DFT results

compound & space group & functional & energy above competing phases [meV/atom] \\
\hline
Na$_{4}$SrAs$_{2}$ & R$\bar{3}$m & r²SCAN+rVV10 & 38 \\